{"formula": "bare Mo(110)", "case": "band of the antisymmetric Mo-N stretch of N bonded to two C and two Mo (mixed with the skeletal bend at N bonded to two C and two Mo; one mode per cell) at the reacting site before the step NMe2* → NMe* + CH3* (earlier: NMe2 is adsorbed alone), 1.1 nm² cell", "xc": "r2SCAN+rVV10", "average bond length for the stretching mode [Å]": 2.202, "Cartesian spring constant between the bonded atoms along the internuclear axis [eV/Å²]": 5.6, "share of the assigned vibration in the band [%]": 41}
{"formula": "amorphous InGaZnO4 surface model (OH coverage = 6.9 nm⁻²)", "case": "band of the antisymmetric Zn-O stretch of O bonded to Hf and two Zn (one mode per cell) at the reacting site before the step O-HfCl3* + H2O → O-HfCl2(OH)* + HCl (earlier: HfCl4 binds at O-H and loses Cl as HCl), cell covering 1.2 square nanometres", "xc": "r2SCAN+rVV10", "remark": "one small patch, and a learned potential made the glass; other bonds also changed, which the equation doesn't show", "average bond length for the stretching mode [Å]": 1.976, "Cartesian spring constant between the bonded atoms along the internuclear axis [eV/Å²]": 5.5}
{"formula": "(101)-oriented alpha-cristobalite SiO2 with 4.9 Q3 Si-OH surface sites per nm²", "case": "band of the antisymmetric Ru-C stretch of CH bonded to two C and Ru (one mode per cell) at the reacting site before the step O-Ru(EtCp)* + N2H4 → O-Ru(NHNH2)* + EtCpH (earlier: Ru(EtCp)(dmpd) binds at O-H and loses dmpd as Hdmpd; dmpd = 2,4-dimethylpentadienyl), cell covering 1.6 square nanometres", "xc": "rev-vdW-DF2", "average bond length for the stretching mode [Å]": 2.096}
{"formula": "amorphous HfO2 with 6.7 OH per nm²", "case": "band of the symmetric C-H stretch of CH3 bonded to Si (3 modes per cell) at the reacting site after the step O-H* + SiMe3(NMe2) → O-SiMe3* + HNMe2, 1.2 nm² cell", "xc": "r2SCAN+rVV10", "remark": "one small patch, and a learned potential made the glass; the product may have lower forms", "average bond length for the stretching mode [Å]": 1.095, "Cartesian spring constant between the bonded atoms along the internuclear axis [eV/Å²]": 29.7}
{"formula": "amorphous Si3N4 surface terminated with 4.3 NH2 and 4.3 NH groups per nm²", "case": "band of the antisymmetric N-H stretch of NH2 bonded to Si (the higher in wavenumber of 2 such; one mode per cell) at the reacting site before the step N-H* + SiMe3(NMe2) → N-SiMe3* + HNMe2, cell covering 1.2 square nanometres", "xc": "rev-vdW-DF2", "remark": "one small patch, and a learned potential made the glass", "average bond length for the stretching mode [Å]": 1.020}
{"formula": "pristine Si(001)(2×1)", "case": "band of the antisymmetric Ge-H stretch of GeH2 bonded to two Ge (mixed with the antisymmetric Ge-H stretch of GeH2 bonded to Ge; one mode per cell) at the reacting site after the step Ge2H6(g) → Ge2H5* + H* (at the two atoms of one dimer (bare Si and bare Ge)), cell covering 2.4 square nanometres", "xc": "DFT-PBEsol", "remark": "the product may have lower forms", "average bond length for the stretching mode [Å]": 1.538}
{"formula": "pristine Ge(001)(2×1)", "case": "band of the symmetric B-H stretch of BH2 bonded to two Ge (one mode per cell) at the reacting site after the step BH3(g) → BH2* + H* (at the two atoms of one dimer (bare Ge and bare Ge)), cell covering 2.6 square nanometres", "xc": "DFT-PBEsol", "remark": "other bonds also changed, which the equation doesn't show; the product may have lower forms", "average bond length for the stretching mode [Å]": 1.213}
{"formula": "Ru(0001) with hcp-site O at one-quarter-monolayer coverage in a (2×2) arrangement", "case": "band of the symmetric Ru-C stretch of CH bonded to two C and Ru (one mode per cell) at the reacting site after the step RuCp2 → Ru(C5H5)* + C5H5*, cell covering 1.0 square nanometres", "xc": "DFT-PBEsol", "remark": "the product may have lower forms", "average bond length for the stretching mode [Å]": 2.172}
{"formula": "hydroxylated α-Al2O3(0001), with 15.3 bridging OH per nm²", "case": "band of the O-H stretch of hydrogen-bonded OH bonded to two Al and Hf (the lower in wavenumber of 2 such; one mode per cell) at the reacting site after the step O-H* + Hf(OMe)4 → O-Hf(OMe)3* + MeOH, 1.4 nm² cell", "xc": "r2SCAN+rVV10", "remark": "the product may have lower forms", "average bond length for the stretching mode [Å]": 0.973, "Cartesian spring constant between the bonded atoms along the internuclear axis [eV/Å²]": 43.9, "H···O hydrogen-bond length [Å]": 2.00}
{"formula": "bare (0001) surface of hexagonal La2O3", "case": "band of the symmetric Mo-O stretch of O bonded to La and Mo (one mode per cell) at the reacting site after the step MoO2Cl2 → MoO2Cl* + Cl*, cell covering 1.2 square nanometres", "xc": "rev-vdW-DF2", "remark": "the product may have lower forms", "average bond length for the stretching mode [Å]": 1.772}
{"formula": "bare Ir(111) surface", "case": "band of the symmetric Ir-C stretch of CH2 bonded to two Ir (one mode per cell) at the reacting site after the step Me* → CH2* + H* (earlier: Me is adsorbed alone), cell covering 1.0 square nanometres", "xc": "r2SCAN+rVV10", "remark": "other bonds also changed, which the equation doesn't show; the product may have lower forms", "average bond length for the stretching mode [Å]": 2.069, "Cartesian spring constant between the bonded atoms along the internuclear axis [eV/Å²]": 8.5}
{"formula": "OH/H-terminated AlN(10-10) (one OH on each surface Al, one H on each surface N)", "case": "band of the O-H stretch of weakly hydrogen-bonded OH bonded to Al (4 modes per cell) at the reacting site before the step O-H* + HfCl4 → O-HfCl3* + HCl, cell covering 0.9 square nanometres", "xc": "HSE06-D3(BJ)", "average bond length for the stretching mode [Å]": 0.961}